In3Ga2AsSb4 in R3m was studied in r2SCAN meta-GGA, where its heat of formation equals -0.24 eV atom⁻¹.
BeCN2 in I-4m2 was studied in HSE06 hybrid DFT, where its calculated VBM–CBM gap equals 5.02 eV.
CsLiSnBr4Cl2 in C2 was studied in AM05, where its cell volume per atom equals 36.7 A^3/atom.
In3GaP3As in Pmm2 was studied in DFT (PBEsol), where its cell volume per atom equals 24.6 A^3/atom.
Within DFT (PBEsol), Cs2Se in Fdd2 is found to have a cell volume per atom of 45.7 A^3/atom.
Within DFT-LDA, Li2SOH2 in Pmn2_1 (remark: doubtful: it includes the strain energy of another functional's geometry) is found to have a heat of formation of -1.32 eV atom⁻¹.
RbCsI2S6 in Pm was studied in DFT (PBEsol), where its frequency of the lowest Γ-point optical mode (negative values denote imaginary frequencies) equals 30.99 1/cm.
Within r2SCAN meta-GGA, ScAl2N3 in Imm2 is found to have a length of lattice vector a of 3.190 Å, a lattice parameter b of 9.691 Å, a c of 4.527 Å, a ρ of 3.345 g cm⁻³ and a nearest-neighbor distance averaged over all atoms of 1.924 Å.
ordered Mg0.6Zn0.4Se in I-4m2 ([110] axis strained uniaxially by +2%) was studied in optB88-vdW, where its energy difference ΔE with respect to the unstrained lattice equals 1.148 meV/atom and its uniaxial stress σ (positive in tension) equals 0.711 GPa.
VPd3Au2 in Cmmm (lattice fixed to that of TiPd3Au2) was studied in SevenNet-l3i5 (machine-learned potential), where its frequency of the lowest Γ-point optical mode (negative values denote imaginary frequencies) equals 61.98 1/cm.
Within DFT (PBEsol), TiPTe in Immm is found to have a cell volume per atom of 18.2 A^3/atom.
Within DFT-LDA, AuAlS2 in Pccm (remark: doubtful: it relaxed to a cell whose proportions differ from the given one's by over 8%) is found to have a cell volume per atom of 19.9 A^3/atom.